{"compound": "cubic barium dioxide", "space_group": "Pa-3", "method": "r²SCAN+rVV10", "ΔHf [eV atom⁻¹]": -1.95, "measured": "BaO2 (I4/mmm): formation enthalpy = -629.7 kJ/mol (298 K)"}